| compound | symmetry | system | method | remark | result |
|---|---|---|---|---|---|
| BiO(IO3) | Pca21 | Pb on Bi's site, in equilibrium with the phases into which the crystal would decompose | r2SCAN+rVV10 with HSE06 band edges | further charges may be stable | defect formation energy at the valence band maximum (q = +1) -0.30 eV |
| triclinic Mg<sub>2</sub>O<sub>7</sub>V<sub>2</sub> | - | Mg antisite on the vanadium site, Wyckoff position 2i (0.36, 0.29, 0.86), at the chemical potential limit that most favours the defect | r2SCAN with HSE06 band edges | - | defect formation energy at the valence band maximum (q = +1) 3.69 eV; defect formation energy at the valence band maximum (q = 0) 5.25 eV; defect formation energy at the valence band maximum (q = -1) 7.52 eV; defect formation energy at the valence band maximum (q = -2) 9.97 eV; defect formation energy at the valence band maximum (q = -3) 13.27 eV |
| Ca<sub>6</sub>F<sub>3</sub>N<sub>2</sub>O | C2/m | - | r2SCAN | - | hull distance 77 meV/atom; E<sub>coh</sub> 4.80 eV atom⁻¹ |
| NPdSr<sub>6</sub> | C2/m | - | r2SCAN+rVV10 | - | net magnetic moment μ 0.00 Bohr magnetons per atom |
| Br<sub>2</sub>HLa | P6<sub>3</sub>/mmc | hole carriers | HSE06 + SOC | - | thermopower at room temperature for a doping level of 1e+18 cm⁻³ 613 μV/K; thermopower at room temperature for a doping level of 1e+19 cm⁻³ 415 μV/K; thermopower at room temperature for a doping level of 1e+20 cm⁻³ 220 μV/K; thermopower at room temperature for a doping level of 1e+21 cm⁻³ 86 μV/K |
| Ni<sub>3</sub>RuTi<sub>8</sub> | P4/mmm | - | r2SCAN | - | interstitial electron count per f.u. 0.66 |
| As<sub>2</sub>Ba<sub>3</sub>P<sub>4</sub>Sr<sub>3</sub> | P-62m | - | r2SCAN+rVV10 shifted to the HSE06 gap | - | α<sub>dir</sub>(589 nm) 13 per μm |
| Al<sub>4</sub>C<sub>6</sub>Zr<sub>3</sub> | R-3m | CB electrons | r2SCAN + SOC | The undoped crystal's own electrons and holes change the coefficient by 10 μV/K or more up to 10²¹ per cm³ at 300 K, up to 10²¹ at 600 K and up to 10²¹ at 900 K, and the second set's often at heavier doping and lower temperature too. Those values, of which some even have their sign reversed, hang on the overlap, and on giving electrons and holes the same relaxation time. r2SCAN can close a real gap. HSE06 gives these bands no gap | peak thermoelectric power factor per relaxation time at room temperature 0.041 ×10¹⁰ W/(m K² s) |
| Li3PmBi2S6 | C2/m | - | HSE06 | 4f levels left out | calculated E<sub>g</sub>^SOC 2.04 eV; calculated direct band gap with SOC 2.35 eV |
| SrMg2Au4 | I4/mmm | 197Au Mössbauer spectrum | r2SCAN | - | quadrupolar splitting for Au 1.77 mm/s; EFG V<sub>zz</sub> (Au) 15.5 ×10²¹ V/m²; η<sub>Q</sub>(Au) 0.70 |
| CoIr<sub>2</sub>Sc<sub>3</sub>Sn<sub>3</sub> | P-62m | 193Ir Mössbauer spectrum | r2SCAN | - | quadrupolar splitting for Ir 4.84 mm/s; EFG V<sub>zz</sub> (Ir) 31.4 ×10²¹ V/m²; η<sub>Q</sub>(Ir) 0.00 |
| IrMnZr<sub>2</sub> | P4/mmm | - | r2SCAN | With all its spins parallel, the crystal lies 4.1 meV per spin above this order in r2SCAN, which is far less than in the model. So its spins don't follow the model, and none of these values can be relied on | Néel point 1130 K; mean-field critical temperature 1500 K; paramagnetic Curie–Weiss temperature 1250 K; magnon bandwidth 556 meV; maximum spin-wave velocity 52 km s⁻¹; minimum magnon velocity v<sub>min</sub> 39 km s⁻¹ |
| CrDyO<sub>4</sub> | I4<sub>1</sub>22 | - | r2SCAN+U | - | one-dimensional rms displacement of Dy atoms at 0 K 0.031 Å; one-dimensional rms displacement of Cr atoms at 0 K 0.036 Å; one-dimensional rms displacement of O atoms at 0 K 0.060 Å |
| Sr5As2OSe | Cmc21 | - | r2SCAN+rVV10 | - | rms vibrational amplitude of Sr in the a direction at 298 K 0.101 Å; root mean square displacement (RMSD) of Sr along the crystallographic b axis at 298 K 0.111 Å; Sr c-axis RMS displacement at 298 K 0.116 Å; rms vibrational amplitude of As in the a direction at 298 K 0.094 Å; root mean square displacement (RMSD) of As along the crystallographic b axis at 298 K 0.109 Å; As c-axis RMS displacement at 298 K 0.109 Å |
| NiPt | Pmc21 | - | r2SCAN + SOC | - | magnetic anisotropy constant K 0.14 MJ/m³; MAE 0.023 meV per magnetic atom |
| FeS<sub>2</sub>Ti<sub>6</sub> | P-62m | - | r2SCAN + SOC | - | magnetic anisotropy constant K 0.056 MJ/m³; MAE 0.045 meV per magnetic atom |